{"compound": "TaNb3Mn4", "space_group": "P4/mmm, #123", "method": "DFT-r2SCAN", "mean net atomic charge of Ta from Bader analysis [e]": 0.72, "mean net atomic charge of Nb from Bader analysis [e]": 0.75, "mean net atomic charge of Mn from Bader analysis [e]": -0.74}
{"compound": "Ta2AuZn", "space_group": "Cmm2", "method": "DFT-r2SCAN", "nearest-neighbour Au–Zn distance [Å]": 2.71, "nearest-neighbour Ta–Zn distance [Å]": 2.77, "nearest-neighbour spacing d(Ta–Ta) [Å]": 2.82}